Computed values

- free-standing (011) slab of polar orthorhombic (Pca21) HfO$_2$ with 8 cation layers, polar axis c, with 3 × (O replaced by 2 F) on each face per 37 Å² cell: r2SCAN+rVV10 (remark: not checked against measurements) polar displacement at the film center normalized to the bulk value (along the bulk polar direction) 54 %, magnitude of the in-plane relative cation–anion displacement in the middle of the slab 0.158 angstrom, polar displacement Δz (cation minus anion) in the central layers of the slab, toward the positive surface 0.060 angstrom
- low-density a-InGaZnO$_4$ (ρ = 5.53 g/cm³), O atom (bonded to 1 Ga and 2 Zn; 3.78 Å from the defect) at interstitial H (charge -1; as H on metal; nearest metals Zn at 1.7 Å, Zn at 1.9 Å, Zn at 2.1 Å, Ga at 2.7 Å and Zn at 2.7 Å): HSE06 on r2SCAN geometries (remark: such values missed their lab check; a learned potential made the glass; usually not the lowest form at this charge; the sign means little, as η is near 1) ¹⁷O quadrupole coupling constant (C_Q) -4.36 MHz